{"formula": "elementary step cyclo[C(CC)CCC(CH)CHCH]* → cyclo[C(C)CCC(CC)CHCH]* + H* on the Ru(10-15) surface", "xc": "rev-vdW-DF2", "remark": "not checked against measurements", "ΔEr (each adsorbed species calculated separately) [eV]": 0.18}
{"formula": "decomposition of adsorbed Mo(PF)F2 to adsorbed MoF2 and adsorbed PF on the Mo(110) surface", "xc": "RPBE//rev-vdW-DF2", "remark": "this method puts whole depositions too far uphill", "ΔEr (each adsorbed species calculated separately) [eV]": -0.28}